Relaxed structures from a DFT study of atomic N adsorbed on AlN(10-10), with one NH2 on each top Al and one H on each top N

They can include metastable forms and reference structures, such as a clean host or a free molecule. Learned potentials proposed many of the starting structures, and made any amorphous part.

A slab (Al48H36N61, net moment 1 μB), relaxed in r2SCAN+rVV10 with the first 72 atoms held:
145
Lattice="10.556 0 0 -4.6852 8.7729 0 0 0 31" pbc="T T F"
H 1.182 0.505 5
H 3.92 1.971 5
H 6.657 3.428 5
H -1.161 4.895 5
H 1.577 6.352 5
H 4.315 7.818 5
H 2.739 0.37 5.476
H 5.476 1.83 5.475
H 8.215 3.294 5.476
H 0.396 4.754 5.475
H 3.135 6.218 5.476
H 5.872 7.679 5.476
N 1.778 0.233 5.77
N 4.515 1.695 5.77
N 7.253 3.156 5.771
N -0.566 4.62 5.77
N 2.173 6.081 5.771
N 4.91 7.544 5.77
H 8.093 1.277 6.665
H 0.274 2.738 6.665
H 3.012 4.201 6.665
H 5.75 5.662 6.665
H -2.068 7.125 6.665
H 0.67 8.586 6.665
Al 1.391 0.721 7.49
Al 4.128 2.183 7.49
Al 6.866 3.645 7.49
Al -0.952 5.107 7.49
Al 1.786 6.569 7.49
Al 4.524 8.031 7.49
N 8.298 0.921 7.607
N 0.48 2.384 7.607
N 3.218 3.846 7.607
N 5.955 5.308 7.607
N -1.863 6.77 7.607
N 0.875 8.232 7.607
N 3.023 0.95 8.423
N 5.761 2.412 8.423
N -2.057 3.875 8.423
N 0.681 5.337 8.423
N 3.418 6.799 8.423
N -4.4 8.261 8.423
Al 6.633 0.752 8.457
Al 9.371 2.214 8.457
Al 1.553 3.676 8.457
Al 4.29 5.138 8.457
Al 7.028 6.6 8.457
Al -0.79 8.062 8.457
Al 0.003 0.001 10.213
N 6.924 0.212 10.232
Al 2.741 1.463 10.213
N -0.894 1.674 10.232
Al 5.479 2.925 10.213
N 1.843 3.136 10.232
Al -2.339 4.387 10.213
N 4.581 4.598 10.232
Al 0.398 5.849 10.213
N -3.237 6.06 10.232
Al 3.136 7.311 10.213
N -0.499 7.522 10.232
Al 5.278 0.001 11.131
N 1.648 0.213 11.116
Al 8.016 1.463 11.131
N 4.386 1.676 11.116
Al 0.198 2.925 11.131
N 7.124 3.138 11.116
Al 2.936 4.387 11.131
N -0.695 4.6 11.116
Al 5.673 5.849 11.131
N 2.043 6.062 11.116
Al -2.145 7.311 11.131
N 4.781 7.524 11.116
Al 1.371 0.729 12.905
N 8.29 0.939 12.914
Al 4.11 2.191 12.908
N 0.478 2.405 12.916
Al 6.844 3.655 12.909
N 3.22 3.869 12.915
Al -0.974 5.122 12.905
N 5.953 5.33 12.925
Al 1.765 6.584 12.909
N -1.865 6.794 12.923
Al 4.502 8.039 12.904
N 0.871 8.257 12.927
Al 6.651 0.731 13.833
N 3.013 0.938 13.82
Al 9.377 2.192 13.796
N 5.752 2.403 13.81
Al 1.573 3.666 13.796
N -2.062 3.873 13.812
Al 4.306 5.118 13.826
N 0.668 5.334 13.814
Al -3.507 6.574 13.826
N 3.412 6.793 13.811
Al -0.771 8.038 13.83
N -4.403 8.246 13.804
Al 10.526 0 15.569
N 6.942 0.221 15.628
Al 2.747 1.504 15.585
N 9.655 1.655 15.572
Al 5.471 2.95 15.588
N 1.862 3.153 15.577
Al -2.346 4.409 15.596
N 4.578 4.599 15.618
Al 0.381 5.869 15.599
N -3.22 6.076 15.628
Al 3.12 7.331 15.591
N -0.504 7.531 15.63
N 4.398 1.659 16.446
Al 0.22 2.87 16.41
N 7.136 3.12 16.42
N 2.045 6.046 16.434
N 4.791 7.488 16.436
N 1.613 0.265 16.476
Al 2.945 4.388 16.546
N -0.659 4.532 16.474
Al 8.041 1.469 16.561
Al 5.697 5.812 16.559
Al -2.135 7.319 16.56
Al 0.625 8.755 16.566
H 4.267 1.925 17.428
H 6.91 3.495 17.356
H -0.872 4.874 17.421
H 1.839 6.418 17.375
H 4.677 7.771 17.413
N 1.12 0.578 17.849
N 0.819 1.998 18.048
N 6.018 5.238 18.247
N 8.475 1.33 18.329
N 2.966 3.904 18.323
N -1.787 6.937 18.291
N 1.016 8.252 18.273
H 1.644 2.552 18.4
H 1.896 0.354 18.48
H 1.929 8.542 18.614
H 0.036 2.007 18.712
H 6.898 5.409 18.714
H -0.844 6.933 18.657
H 8.909 0.537 18.789
H 3.781 3.493 18.769
H 5.294 5.165 18.948
H 7.844 1.749 19.006
H 2.614 4.595 18.985
H 0.366 8.441 19.029
H -2.436 6.919 19.064

A slab (Al48H36N61, net moment 1 μB), relaxed in r2SCAN+rVV10 with the first 72 atoms held:
145
Lattice="10.556 0 0 -4.6852 8.7729 0 0 0 31" pbc="T T F"
H 1.182 0.505 5
H 3.92 1.971 5
H 6.657 3.428 5
H -1.161 4.895 5
H 1.577 6.352 5
H 4.315 7.818 5
H 2.739 0.37 5.476
H 5.476 1.83 5.475
H 8.215 3.294 5.476
H 0.396 4.754 5.475
H 3.135 6.218 5.476
H 5.872 7.679 5.476
N 1.778 0.233 5.77
N 4.515 1.695 5.77
N 7.253 3.156 5.771
N -0.566 4.62 5.77
N 2.173 6.081 5.771
N 4.91 7.544 5.77
H 8.093 1.277 6.665
H 0.274 2.738 6.665
H 3.012 4.201 6.665
H 5.75 5.662 6.665
H -2.068 7.125 6.665
H 0.67 8.586 6.665
Al 1.391 0.721 7.49
Al 4.128 2.183 7.49
Al 6.866 3.645 7.49
Al -0.952 5.107 7.49
Al 1.786 6.569 7.49
Al 4.524 8.031 7.49
N 8.298 0.921 7.607
N 0.48 2.384 7.607
N 3.218 3.846 7.607
N 5.955 5.308 7.607
N -1.863 6.77 7.607
N 0.875 8.232 7.607
N 3.023 0.95 8.423
N 5.761 2.412 8.423
N -2.057 3.875 8.423
N 0.681 5.337 8.423
N 3.418 6.799 8.423
N -4.4 8.261 8.423
Al 6.633 0.752 8.457
Al 9.371 2.214 8.457
Al 1.553 3.676 8.457
Al 4.29 5.138 8.457
Al 7.028 6.6 8.457
Al -0.79 8.062 8.457
Al 0.003 0.001 10.213
N 6.924 0.212 10.232
Al 2.741 1.463 10.213
N -0.894 1.674 10.232
Al 5.479 2.925 10.213
N 1.843 3.136 10.232
Al -2.339 4.387 10.213
N 4.581 4.598 10.232
Al 0.398 5.849 10.213
N -3.237 6.06 10.232
Al 3.136 7.311 10.213
N -0.499 7.522 10.232
Al 5.278 0.001 11.131
N 1.648 0.213 11.116
Al 8.016 1.463 11.131
N 4.386 1.676 11.116
Al 0.198 2.925 11.131
N 7.124 3.138 11.116
Al 2.936 4.387 11.131
N -0.695 4.6 11.116
Al 5.673 5.849 11.131
N 2.043 6.062 11.116
Al -2.145 7.311 11.131
N 4.781 7.524 11.116
Al 1.369 0.736 12.904
N 8.292 0.946 12.925
Al 4.11 2.194 12.907
N 0.476 2.41 12.926
Al 6.85 3.653 12.91
N 3.215 3.867 12.921
Al -0.973 5.113 12.911
N 5.951 5.326 12.913
Al 1.764 6.578 12.906
N -1.864 6.79 12.913
Al 4.5 8.045 12.904
N 0.871 8.252 12.92
Al 6.644 0.728 13.827
N 3.017 0.942 13.807
Al -1.173 2.199 13.831
N 5.755 2.404 13.813
Al 1.573 3.658 13.829
N -2.068 3.871 13.822
Al 4.31 5.115 13.814
N 0.674 5.329 13.815
Al -3.514 6.579 13.794
N 3.412 6.788 13.805
Al -0.775 8.04 13.812
N -4.406 8.255 13.799
Al -0.014 0.025 15.574
N 6.906 0.203 15.619
Al 2.727 1.49 15.58
N -0.888 1.676 15.62
Al 5.476 2.935 15.593
N 1.869 3.151 15.626
Al 8.201 4.406 15.616
N 4.609 4.598 15.607
Al 0.382 5.861 15.592
N -3.24 6.066 15.579
Al 3.122 7.337 15.577
N -0.514 7.51 15.606
N 1.656 0.198 16.431
N 4.389 1.654 16.433
N 7.136 3.096 16.441
N -0.678 4.574 16.433
N 2.051 6.051 16.43
N 4.795 7.495 16.422
Al 5.689 5.856 16.483
Al -2.163 7.309 16.47
Al 8.034 1.416 16.552
Al 0.229 2.905 16.551
Al 2.978 4.39 16.556
Al 0.581 8.74 16.556
H 4.544 7.91 17.341
H 1.431 0.585 17.364
H 4.233 1.928 17.41
H 7.082 3.388 17.421
H -0.913 4.788 17.407
H 1.923 6.336 17.407
N 8.347 0.776 18.221
N 0.594 2.389 18.261
N 3.407 4.259 18.321
N 6.285 5.58 18.328
N -2.23 6.708 18.32
N 0.501 8.315 18.326
N -2.822 5.373 18.54
H 1.471 2.737 18.639
H 5.847 4.724 18.69
H -1.264 6.641 18.669
H 7.574 0.572 18.843
H 9.146 1.046 18.777
H 3.852 3.474 18.793
H 1.073 7.637 18.821
H 4.984 0.284 18.995
H -0.092 2.513 18.997
H 2.833 4.725 19.019
H 5.916 6.286 18.988
H -2.634 7.399 18.975

A slab (Al48H36N61, net moment 1 μB), relaxed in r2SCAN+rVV10 with the first 72 atoms held:
145
Lattice="10.556 0 0 -4.6852 8.7729 0 0 0 31" pbc="T T F"
H 1.182 0.505 5
H 3.92 1.971 5
H 6.657 3.428 5
H -1.161 4.895 5
H 1.577 6.352 5
H 4.315 7.818 5
H 2.739 0.37 5.476
H 5.476 1.83 5.475
H 8.215 3.294 5.476
H 0.396 4.754 5.475
H 3.135 6.218 5.476
H 5.872 7.679 5.476
N 1.778 0.233 5.77
N 4.515 1.695 5.77
N 7.253 3.156 5.771
N -0.566 4.62 5.77
N 2.173 6.081 5.771
N 4.91 7.544 5.77
H 8.093 1.277 6.665
H 0.274 2.738 6.665
H 3.012 4.201 6.665
H 5.75 5.662 6.665
H -2.068 7.125 6.665
H 0.67 8.586 6.665
Al 1.391 0.721 7.49
Al 4.128 2.183 7.49
Al 6.866 3.645 7.49
Al -0.952 5.107 7.49
Al 1.786 6.569 7.49
Al 4.524 8.031 7.49
N 8.298 0.921 7.607
N 0.48 2.384 7.607
N 3.218 3.846 7.607
N 5.955 5.308 7.607
N -1.863 6.77 7.607
N 0.875 8.232 7.607
N 3.023 0.95 8.423
N 5.761 2.412 8.423
N -2.057 3.875 8.423
N 0.681 5.337 8.423
N 3.418 6.799 8.423
N -4.4 8.261 8.423
Al 6.633 0.752 8.457
Al 9.371 2.214 8.457
Al 1.553 3.676 8.457
Al 4.29 5.138 8.457
Al 7.028 6.6 8.457
Al -0.79 8.062 8.457
Al 0.003 0.001 10.213
N 6.924 0.212 10.232
Al 2.741 1.463 10.213
N -0.894 1.674 10.232
Al 5.479 2.925 10.213
N 1.843 3.136 10.232
Al -2.339 4.387 10.213
N 4.581 4.598 10.232
Al 0.398 5.849 10.213
N -3.237 6.06 10.232
Al 3.136 7.311 10.213
N -0.499 7.522 10.232
Al 5.278 0.001 11.131
N 1.648 0.213 11.116
Al 8.016 1.463 11.131
N 4.386 1.676 11.116
Al 0.198 2.925 11.131
N 7.124 3.138 11.116
Al 2.936 4.387 11.131
N -0.695 4.6 11.116
Al 5.673 5.849 11.131
N 2.043 6.062 11.116
Al -2.145 7.311 11.131
N 4.781 7.524 11.116
Al 1.368 0.731 12.905
N 8.296 0.944 12.919
Al 4.107 2.194 12.906
N 0.476 2.406 12.919
Al 6.846 3.657 12.907
N 3.214 3.868 12.918
Al -0.974 5.117 12.907
N 5.952 5.331 12.92
Al 1.764 6.581 12.905
N -1.867 6.792 12.921
Al 4.504 8.043 12.907
N 0.872 8.255 12.918
Al 6.651 0.733 13.819
N 3.014 0.942 13.803
Al -1.169 2.194 13.824
N 5.754 2.405 13.803
Al 1.569 3.655 13.819
N -2.065 3.868 13.811
Al 4.306 5.117 13.821
N 0.674 5.33 13.806
Al -3.512 6.579 13.826
N 3.409 6.791 13.804
Al -0.774 8.043 13.818
N -4.407 8.253 13.807
Al -0.008 0.018 15.584
N 6.933 0.219 15.607
Al 2.722 1.482 15.578
N -0.886 1.677 15.611
Al 5.465 2.948 15.578
N 1.848 3.14 15.607
Al 8.196 4.409 15.59
N 4.583 4.602 15.608
Al 0.382 5.868 15.58
N -3.234 6.067 15.617
Al 3.122 7.334 15.578
N -0.486 7.53 15.607
N 1.661 0.186 16.436
N 4.388 1.655 16.421
N 7.125 3.115 16.435
N -0.69 4.577 16.429
N 2.048 6.039 16.435
N 4.784 7.504 16.424
Al 8.035 1.453 16.547
Al 0.217 2.909 16.538
Al 2.955 4.366 16.541
Al -2.117 7.296 16.546
Al 0.612 8.77 16.527
Al 5.683 5.832 16.553
H 1.452 0.525 17.384
H 4.177 2.01 17.362
H 6.915 3.493 17.371
H -0.825 4.884 17.399
H 1.863 6.374 17.386
H 4.582 7.843 17.373
N 8.398 0.95 18.27
N 0.58 2.427 18.261
N 3.32 3.849 18.258
N 6.016 5.319 18.275
N -2 6.797 18.302
N 0.954 8.326 18.277
H 9.364 1.056 18.563
H 1.538 2.541 18.575
H 4.279 3.968 18.567
H 6.883 5.769 18.592
H 1.926 8.441 18.554
H -0.058 6.782 18.877
H 5.077 0.002 18.992
H 7.818 1.278 19.032
H -0.03 2.683 19.024
H 2.718 4.112 19.026
H 5.316 5.531 18.977
N -0.98 6.34 19.019
H -1.197 6.066 19.972

A slab (Al48H36N61, net moment 3 μB), relaxed in r2SCAN+rVV10 with the first 72 atoms held:
145
Lattice="10.556 0 0 -4.6852 8.7729 0 0 0 31" pbc="T T F"
H 1.182 0.505 5
H 3.92 1.971 5
H 6.657 3.428 5
H -1.161 4.895 5
H 1.577 6.352 5
H 4.315 7.818 5
H 2.739 0.37 5.476
H 5.476 1.83 5.475
H 8.215 3.294 5.476
H 0.396 4.754 5.475
H 3.135 6.218 5.476
H 5.872 7.679 5.476
N 1.778 0.233 5.77
N 4.515 1.695 5.77
N 7.253 3.156 5.771
N -0.566 4.62 5.77
N 2.173 6.081 5.771
N 4.91 7.544 5.77
H 8.093 1.277 6.665
H 0.274 2.738 6.665
H 3.012 4.201 6.665
H 5.75 5.662 6.665
H -2.068 7.125 6.665
H 0.67 8.586 6.665
Al 1.391 0.721 7.49
Al 4.128 2.183 7.49
Al 6.866 3.645 7.49
Al -0.952 5.107 7.49
Al 1.786 6.569 7.49
Al 4.524 8.031 7.49
N 8.298 0.921 7.607
N 0.48 2.384 7.607
N 3.218 3.846 7.607
N 5.955 5.308 7.607
N -1.863 6.77 7.607
N 0.875 8.232 7.607
N 3.023 0.95 8.423
N 5.761 2.412 8.423
N -2.057 3.875 8.423
N 0.681 5.337 8.423
N 3.418 6.799 8.423
N -4.4 8.261 8.423
Al 6.633 0.752 8.457
Al 9.371 2.214 8.457
Al 1.553 3.676 8.457
Al 4.29 5.138 8.457
Al 7.028 6.6 8.457
Al -0.79 8.062 8.457
Al 0.003 0.001 10.213
N 6.924 0.212 10.232
Al 2.741 1.463 10.213
N -0.894 1.674 10.232
Al 5.479 2.925 10.213
N 1.843 3.136 10.232
Al -2.339 4.387 10.213
N 4.581 4.598 10.232
Al 0.398 5.849 10.213
N -3.237 6.06 10.232
Al 3.136 7.311 10.213
N -0.499 7.522 10.232
Al 5.278 0.001 11.131
N 1.648 0.213 11.116
Al 8.016 1.463 11.131
N 4.386 1.676 11.116
Al 0.198 2.925 11.131
N 7.124 3.138 11.116
Al 2.936 4.387 11.131
N -0.695 4.6 11.116
Al 5.673 5.849 11.131
N 2.043 6.062 11.116
Al -2.145 7.311 11.131
N 4.781 7.524 11.116
Al 1.369 0.732 12.905
N 8.295 0.944 12.92
Al 4.107 2.194 12.905
N 0.477 2.407 12.92
Al 6.845 3.656 12.906
N 3.215 3.869 12.92
Al -0.973 5.118 12.906
N 5.952 5.331 12.919
Al 1.764 6.58 12.906
N -1.866 6.793 12.92
Al 4.502 8.042 12.905
N 0.872 8.255 12.92
Al 6.65 0.732 13.822
N 3.015 0.942 13.803
Al -1.169 2.194 13.822
N 5.753 2.405 13.804
Al 1.569 3.657 13.822
N -2.065 3.867 13.805
Al 4.307 5.118 13.822
N 0.672 5.33 13.806
Al -3.511 6.58 13.822
N 3.41 6.791 13.804
Al -0.773 8.042 13.822
N -4.409 8.253 13.804
Al 10.54 0.022 15.578
N 6.932 0.218 15.612
Al 2.724 1.484 15.577
N -0.887 1.682 15.613
Al 5.462 2.945 15.579
N 1.851 3.144 15.612
Al 8.199 4.407 15.581
N 4.59 4.605 15.611
Al 0.382 5.869 15.582
N -3.229 6.067 15.611
Al 3.12 7.331 15.58
N -0.491 7.529 15.613
N 1.649 0.194 16.423
N 4.389 1.651 16.425
N 7.126 3.114 16.429
N -0.692 4.577 16.431
N 2.049 6.037 16.43
N 4.785 7.502 16.428
Al 8.036 1.451 16.546
Al 0.219 2.915 16.544
Al 2.958 4.373 16.546
Al 5.694 5.839 16.544
Al -2.127 7.304 16.54
Al 0.613 8.763 16.543
H 1.448 0.542 17.368
H 4.18 2.014 17.365
H 6.919 3.47 17.371
H -0.891 4.932 17.375
H 1.844 6.385 17.374
H 4.578 7.858 17.37
N 8.422 0.959 18.264
N 0.603 2.429 18.267
N 3.365 3.861 18.255
N 6.079 5.35 18.264
N -1.754 6.838 18.267
N 0.996 8.282 18.267
H 4.326 4.017 18.543
H 9.382 1.101 18.562
H 1.565 2.547 18.565
H 7.04 5.485 18.561
H -0.798 6.984 18.572
H 1.96 8.388 18.567
H 7.822 1.225 19.033
H 0.011 2.706 19.038
H 2.769 4.101 19.036
H 5.482 5.62 19.033
H -2.363 7.094 19.032
H 0.404 8.549 19.043
N 0.759 5.369 19.486
